We ran PBEsol on Ti2NiAg (P4/mmm) (on the lattice of Sc2NiAg) and found that its net spin moment is 0.34 Bohr magnetons per atom. We ran r2SCAN+D3(BJ)-ATM on CuAl₂O₄ spinel and found that its net spin moment is 0.14 Bohr magnetons per atom. When VTe₂ (P6₃mc) is calculated with rVV10+SOC, the net spin moment is 0.39 Bohr magnetons per atom. We ran r2SCAN on FeN4 (P-1) and found that its net spin moment is 0.00 Bohr magnetons per atom. When PtNi₅ (P6̄m2) (biaxially strained by -0.75% in the (0001) plane) is calculated with LDA, the net spin moment is 0.54 Bohr magnetons per atom. When Na₂V₂Br₅Cl (Amm2) is calculated with vdW-DF2 (remark: not the ground state), the net spin moment is 0.60 Bohr magnetons per atom. When Sr2AlFeO6 (Fm-3m) is calculated with WC (remark: not the ground state), the net spin moment is 0.30 Bohr magnetons per atom. We ran LDA on TaMoS₃Te (P3m1) (biaxially strained by -2% in the (0001) plane) and found that its net spin moment is 0.00 Bohr magnetons per atom. When MgMn₃SeTe₃ (C2) is calculated with optPBE-vdW, the net spin moment is 0.00 Bohr magnetons per atom. We ran PBEsol on L21 NbCo₂Al (applied [001]–[110] shear of +3%) and found that its net spin moment is 0.50 Bohr magnetons per atom. Experiment gives unstrained NbCo2Al (Fm-3m) a saturation moment per atom of 0.338 μB (at 4.2 or 5 K). When NiSnF₆ (R3̄) (external pressure of 2.5 GPa) is calculated with LDA+U, the net spin moment is 0.25 Bohr magnetons per atom. We ran WC on CuAu-I-type PtMn ((110)-plane biaxial strain: +2.25%, cell clamped out of plane) and found that its net spin moment is 0.00 Bohr magnetons per atom. When FeCo₂AlC (P4/mmm) (biaxially strained by -2% in the (100) plane) is calculated with WC, the net spin moment is 0.21 Bohr magnetons per atom. We ran HSE06 on FePdP (P4/nmm) and found that its net spin moment is 0.64 Bohr magnetons per atom. When La₂Mn₂O₃S₂ (I4/mmm) is calculated with r2SCAN+rVV10 (remark: not the ground state), the net spin moment is 1.11 Bohr magnetons per atom. We ran r2SCAN on Mn3N (P6322) (remark: not the ground state) and found that its net spin moment is 2.30 Bohr magnetons per atom. When Cr₃WSb₈ (P422) is calculated with r2SCAN, the net spin moment is 0.80 Bohr magnetons per atom. When ZrCo₂P₂ (I4/mmm) is calculated with BLYP, the net spin moment is 0.23 Bohr magnetons per atom. We ran r2SCAN on BaCuAuF₆ (C2) and found that its net spin moment is 0.00 Bohr magnetons per atom. When Au₂NiIn (I4̄m2) (in the Au₂AgIn lattice) is calculated with LDA (VWN), the net spin moment is 0.00 Bohr magnetons per atom. When Ga₂FeAsS₃ (Cm) is calculated with PBEsol (remark: not the ground state), the net spin moment is 0.54 Bohr magnetons per atom. We ran HSE06 on CoPd3 (P4/mmm) (+2% biaxial strain in the (001) plane) and found that its net spin moment is 0.80 Bohr magnetons per atom. In experiments on unstrained CoPd3 (phase not stated), the saturation moment per atom is 0.84 μB. When Lu₂CoNi₃ (R3̄m) is calculated with r2SCAN, the net spin moment is 0.32 Bohr magnetons per atom. We ran LDA on RuNi₅Sn₂ (I4/mmm) and found that its net spin moment is 0.00 Bohr magnetons per atom.